Calculations on amorphous indium gallium oxide (In:Ga = 2:1 in atomic ratio) with interstitial hydrogen (charge +1, hydroxyl O bonded to In at 2.17, 2.19 and 2.24 Å, next O at 1.58 Å from H) with r2SCAN (remark: a learned potential made the glass; this method's wavenumbers just missed their lab check) yield a harmonic O-H stretching frequency of 2804 cm^-1, an O-H bond length of 1.013 Å and a net Bader charge of H of 0.62 e.
Calculations on interstitial H in a non-crystalline In-Ga-Zn mixed oxide (In:Ga:Zn = 2:1:3 by moles of metal) (charge: +1, species: hydroxyl, metal neighbors of O: Zn 2.06 Å, In 2.08 Å, Zn 2.14 Å, H to next O: 1.49 Å) with r2SCAN (remark: a learned potential made the glass; this method's wavenumbers just missed their lab check) yield a harmonic O-H stretching frequency of 2371 cm^-1, an O-H bond length of 1.037 Å and a net Bader charge of H of 0.62 e.
Calculations on amorphous indium zinc oxide (In:Zn = 5:1 in atomic ratio) with interstitial hydrogen (charge state -1, H forms a hydroxyl on an O with two In neighbours (2.14, 2.15 Å), nearest other O 1.56 Å from H) with r2SCAN (remark: a learned potential made the glass; this method's wavenumbers just missed their lab check) yield a harmonic O-H stretching frequency of 2963 cm^-1, an O-H bond length of 1.000 Å and a net Bader charge of H of 0.62 e.
Calculations on interstitial H in a non-crystalline In-Ga-Zn mixed oxide (In:Ga:Zn = 4:1:1 by moles of metal) (+1 charge, hydroxyl H on an O linked to Zn at 2.06, 2.15 Å and In at 2.25 Å, next O at 2.21 Å from H) with r2SCAN (remark: a learned potential made the glass; this method's wavenumbers just missed their lab check) yield a harmonic O-H stretching frequency of 3620 cm^-1, an O-H bond length of 0.973 Å and a net Bader charge of H of 0.57 e.